DFT results

- initially bare MgO(100), with O replaced by 2 Cl at 5.7 per nm², recoil ejection of Mg from the surface, T = 0 K, cell area A = 1.41 nm², E_recoil = 11.52 eV, outward and ⊥ surface, Mg bound to 6 substrate Cl atoms, height −1.42 Å relative to the topmost atom, single trajectory: r²SCAN molecular dynamics perpendicular kinetic energy E_⊥ of Mg at 44.86 fs 3.88 eV, perpendicular kinetic energy E_⊥ of Mg at 55.12 fs 2.97 eV, perpendicular kinetic energy E_⊥ of Mg at 64.77 fs 2.36 eV, perpendicular kinetic energy E_⊥ of Mg at 77.98 fs 1.73 eV, perpendicular kinetic energy E_⊥ of Mg at 93.4 fs 1.27 eV, perpendicular kinetic energy E_⊥ of Mg at 107.96 fs 1.03 eV